Compound, Symmetry, Theory, Conduction-band effective mass normal to the (001) plane [mₑ], Effective electron mass in the b direction [mₑ], Electron effective mass along the a axis [mₑ]
WO2F, Pc, r²SCAN+U, 0.21, 1.8, 1.9